DFT results

reaction Al(iPr-amd)I* → AlI* + iPr-amd* on Al/Co-terminated CoAl(110), iPr-amd: N,N'-diisopropylacetamidinate by rev-vdW-DF2 (remark: this method missed its lab check; a bond is so stretched that an adsorbate may be little more than its pieces; the program warned about an electronic state; the barrier may be far too high, as the path may not begin at the reactant's lowest pose) → activation energy from the adsorbed reactant 1.57 eV
reaction PhEt* → cyclo[C(CHCH3)CHCHCHCHCH]* + H* on Mo(110), PhEt: ethylbenzene by r²SCAN+rVV10//rev-vdW-DF2 (remark: the same calculation in rev-vdW-DF2 missed its lab check) → activation energy from the adsorbed reactant 0.17 eV, TS energy vs. gas-phase reactant -2.77 eV
the reaction CHCHNH2* → CHCHNH* + H* on Al/Ni-terminated NiAl(110) by r²SCAN+rVV10//rev-vdW-DF2 (remark: the same calculation in rev-vdW-DF2 missed its lab check) → activation energy from the adsorbed reactant 0.70 eV
reaction Ta(CH3NCH2)(N(CH3)2)* → Ta(N(CH3)2)* + CH3NCH2* on N-terminated ε-TaN(10-11) by rev-vdW-DF2 (remark: this method missed its lab check) → activation energy from the adsorbed reactant 0.82 eV
CH3CHCH2(ads) → CH2CHCH2(ads) + H(ads) on Rh(111) at a CH3C precoverage of 4.0 nm⁻², 1.01 nm² surface supercell by r²SCAN+rVV10//rev-vdW-DF2 (remark: the same calculation in rev-vdW-DF2 missed its lab check on clean surfaces' barriers; the slab's lower magnetic state isn't used) → activation energy from the adsorbed reactant 0.39 eV, reverse activation barrier from the separately adsorbed products 0.93 eV, ΔE_TS relative to the clean surface (gas-phase reference for both) 0.29 eV
Cu(111): OC(O)C(O)O* → 2 CO2* by rev-vdW-DF2 (remark: this method missed its lab check) → activation energy from the adsorbed reactant 0.74 eV
scission of a ring bond in cyclo[CCHCHCHCHCH]*, yielding CHCHCHCCHCH*, on Ru(10-11) by rev-vdW-DF2 (remark: this method missed its lab check) → activation energy from the adsorbed reactant 1.07 eV
reaction C6H6* → cyclo[CCHCHCHCHCH]* + H* on Al-terminated γ-TiAl(110) by optB88-vdW//rev-vdW-DF2 (remark: the same calculation in rev-vdW-DF2 missed its lab check) → activation energy from the adsorbed reactant 1.43 eV, TS energy vs. gas-phase reactant 0.87 eV
Mo(NH3)F3(ad) → Mo(NH2)F3(ad) + H(ad) on β-Mo2N(001) (Mo/N-terminated) by optB88-vdW//rev-vdW-DF2 (remark: the same calculation in rev-vdW-DF2 missed its lab check) → activation energy from the adsorbed reactant 0.70 eV
reaction Co(CH2CHCH2)* → Co* + CH2CHCH2* on Si-terminated CoSi2(111) precovered with 16.1 Si per nm², 1.12 nm² surface supercell by RPBE//rev-vdW-DF2 → activation energy from the adsorbed reactant 0.96 eV, reverse activation barrier from the separately adsorbed products 0.49 eV, ΔE_TS relative to the clean surface (gas-phase reference for both) 0.52 eV
reaction HCHO(a) → HCO(a) + H(a) on RhSi(011) in the MnP structure with Si termination (axes b < a < c) by RPBE//rev-vdW-DF2 → activation energy from the adsorbed reactant 0.96 eV, TS energy vs. gas-phase reactant 0.00 eV
reaction CpH* → (Cp)* + H* on Si-terminated IrSi(011) (axes b < a < c) by RPBE//rev-vdW-DF2 → activation energy from the adsorbed reactant 1.07 eV, TS energy vs. gas-phase reactant 0.39 eV
the reaction Ti(CH3)Cl* → TiCl* + CH3* on Si-terminated C49-TiSi2(021) (axes a < c < b) by r²SCAN+rVV10//rev-vdW-DF2 (remark: the same calculation in rev-vdW-DF2 missed its lab check; the barrier may be too low, as DFT didn't follow the whole path) → activation energy from the adsorbed reactant 0.16 eV
the reaction HCO* → CO* + H* on Al-terminated Al3Ta(110) by rev-vdW-DF2 (remark: this method missed its lab check) → activation energy from the adsorbed reactant 1.06 eV
fragmentation of adsorbed SiCl2CH2CHCH2 into CH2CHCH2 and SiCl2 adspecies on Si-terminated NiSi2(111) by rev-vdW-DF2 (remark: this method missed its lab check) → activation energy from the adsorbed reactant 1.18 eV
reaction Ir(hfac)* → Ir* + hfac* on Ir(111), hfac: hexafluoroacetylacetonate by optB88-vdW//rev-vdW-DF2 (remark: the same calculation in rev-vdW-DF2 missed its lab check; the barrier may be too low, as DFT didn't follow the whole path; DFT didn't follow the whole path) → activation energy from the adsorbed reactant 1.27 eV
elementary step SiBr3* + * → SiBr2* + Br* on Mo3Si(110) with Si termination by RPBE//rev-vdW-DF2 → activation energy from the adsorbed reactant 0.22 eV
CH3O* dissociation to HCHO* and H* on Mo/Si-terminated t-MoSi2(110) by optB88-vdW//rev-vdW-DF2 (remark: the same calculation in rev-vdW-DF2 missed its lab check) → activation energy from the adsorbed reactant 1.11 eV
reaction Ru(dmbd)(CO)3* → Ru(CO)3* + dmbd* on Al-terminated RuAl(100), dmbd: 2,3-dimethylbutadiene by RPBE//rev-vdW-DF2 (remark: DFT didn't follow the whole path; the reactant is unbound in this method, so this means little) → activation energy from the adsorbed reactant 0.30 eV
reaction OH* → H* + O* on Sc/Si-terminated ScSi(010) (axes c < a < b) by r²SCAN+rVV10//rev-vdW-DF2 (remark: the same calculation in rev-vdW-DF2 missed its lab check; the program warned about an electronic state) → activation energy from the adsorbed reactant 1.31 eV
reaction Al(EtCp)I2* → AlI2* + (EtCp)* on Al/Ir-terminated IrAl(110) by r²SCAN+rVV10//rev-vdW-DF2 (remark: the same calculation in rev-vdW-DF2 missed its lab check; the barrier may be too low, as DFT didn't follow the whole path; the barrier may be far too high, as the path may not begin at the reactant's lowest pose) → activation energy from the adsorbed reactant 1.09 eV, TS energy vs. gas-phase reactant -3.05 eV
surface reaction Al(CH3CH(CH2)CH3)2Br(ads) → Al(CH3CH(CH2)CH3)Br(ads) + CH3CH(CH2)CH3(ads) on Al3Sc(111) with mixed Al/Sc termination by rev-vdW-DF2 (remark: this method missed its lab check) → activation energy from the adsorbed reactant 0.61 eV, TS energy vs. gas-phase reactant -1.33 eV
decomposition of adsorbed BH2N(CH3)2 to adsorbed N(CH3)2 and adsorbed BH2 on the W(110) surface by optB88-vdW//rev-vdW-DF2 (remark: the same calculation in rev-vdW-DF2 missed its lab check; the barrier may be too low, as DFT didn't follow the whole path) → activation energy from the adsorbed reactant 1.14 eV, TS energy vs. gas-phase reactant -1.44 eV
reaction Ti(CH3NCH2)(N(CH3)2)2(Cp)* → Ti(N(CH3)2)2(Cp)* + CH3NCH2* on Al-terminated Al3Ti(110) by rev-vdW-DF2 (remark: this method missed its lab check) → activation energy from the adsorbed reactant 0.55 eV